PBEsol run on SnCu2Sr in P6_3/mmc, No. 194, (11-20) surface, thickness t = 8.8 Å finished: DOS within ~0.2 eV of E_F = 0.455 states/eV per atom
r2SCAN run on Au3InSr2Ge4 in P-4m2, No. 115 finished: lattice parameter along the a axis = 4.459 angstrom, c-axis length = 11.13 angstrom, density = 8.789 g/cc, mean nearest-neighbour (NN) spacing = 2.772 angstrom, avg. distance from Ge to its 4 NNs = 2.670 angstrom
PBEsol run on ordered W0.5Mo0.5 in P4/nmm, No. 129, (100) surface, thickness t = 8.9 Å finished: surface energy per unit area = 3.4 J/m2
PBEsol run on Np2Ni2In in P4/mbm, (100) surface, 3.5 Å film (remark: not the ground state) finished: net spin moment = 1.7 μB/atom
PBEsol run on Si in Ia-3, Nb substituting for Si, 1 in 64 finished: ΔE_sub = 1.3 eV
r2SCAN run on In4PAs2Sb in I-4, C substituting for As (site 2 of 2), 1 in 8 finished: ΔE_sub = 3.6 eV
PBEsol run on Ga4Ca in C2/m, No. 12, (010) surface, thickness t = 6.1 Å finished: DOS within ~0.2 eV of E_F = 0.481 states/eV per atom
r2SCAN+rVV10 run on Ti2GeN in R-3m, No. 166, neutral germanium vacancy (VGe), cell size N_atoms = 28 finished: DOS within ~0.4 eV of E_F = 0.596 states/eV per atom
PBEsol run on NiPt3Y2Ge4 in C222, No. 21, substitutional aluminum on the germanium site (AlGe) (site 2 of 3), sublattice concentration 1/12 finished: lattice parameter along the a axis = 5.848 angstrom, lattice parameter b = 5.869 angstrom, c-axis length = 10.23 angstrom, average distance from the impurity site to the 8 nearest atoms = 2.699 angstrom, relative change in volume per atom = 0.164 %
r2SCAN+SOC run on TiRu4Ge3 in I4/mmm, (100) surface, 10.6 Å film finished: calculated band-gap energy = 0.0 eV
optB88-vdW run on Nb3HfC2N2 in Cm, No. 8 (remark: doubtful: it includes the strain energy of another functional's geometry) finished: formation energy = -1.1 eV/atom
PBEsol run on Mo3Ti5 in P4/mmm, No. 123 finished: lowest optical phonon frequency at Γ (imaginary shown as negative) = -26.40 1/cm
LDA run on As2OS2 in P1, No. 1, two-dimensional structure, 2 ML finished: average electron effective mass = 1.33 m₀
optPBE-vdW run on PbSnSSe in Cm finished: calculated width of the largest electronic gap close to E_F = 0.289 eV, calculated highest occupied to lowest unoccupied eigenvalue gap = 0.289 eV
r2SCAN run on HfPbTl2Se4 in C2/c, No. 15, neutral hafnium vacancy (VHf), vs. pure elements, 32 atoms/cell finished: defect formation enthalpy ΔH_f = 6.9 eV
MVS run on RhTa in P4/mmm, No. 123 finished: DOS within ~0.2 eV of E_F = 0.725 states/eV per atom, mean Fermi velocity ⟨v_F⟩ = 6.367 10⁵ m/s
PBEsol run on HfNi2ZnAl4 in I4/mmm, neutral Hf vacancy, 32-atom cell finished: DOS within ~0.4 eV of E_F = 0.401 states/eV per atom
PET-OMat-S (machine-learned potential) run on PdCoTiZr in P4mm, No. 99 finished: incompressibility = 146 GPa
MACE-MPA-0 (machine-learned potential) run on AlYLaMg in F-43m, No. 216 finished: formation energy = -0.3 eV/atom
PET-OMat-S (machine-learned potential) run on V2WO5N in Cmm2, No. 35, closely spaced dopants finished: pairwise interaction energy ΔE_int (positive = repulsive) = -0.097 eV
BEEF-vdW run on ordered Mg0.2Zn0.8S0.8Se0.2 in Imm2, No. 44, (100) surface, thickness t = 5.8 Å finished: electron affinity = 3.9 eV
HSE06 run on Rh2Si in Pnma, No. 62, (100) surface, thickness t = 5.4 Å (remark: doubtful: it includes the strain energy of another functional's geometry) finished: surface energy per unit area = 2.4 J/m2
PBEsol run on NiLaO3 in C2/c, No. 15, (010) surface, thickness t = 8.2 Å finished: DOS within ~0.2 eV of E_F = 0.454 states/eV per atom, spin polarisation in the vicinity of the Fermi level = 15.16 %, maximum spin magnetic moment on a single atom = 0.545 μB
r2SCAN run on Zr6C3O2 in C2/m, (110) surface, 14.1 Å film finished: mean nearest-neighbour (NN) spacing = 2.217 angstrom, slab thickness between the outermost nuclei = 13.09 angstrom, shortest nearest-neighbor distance = 2.108 angstrom